According to WC, neutral Cd on the Hg site in ordered Cd0.5Hg0.5Te (space group #160) (28-atom supercell, referenced to the pure elements) (remark: doubtful: it includes the strain energy of another functional's geometry) has a formation enthalpy of -0.30 eV.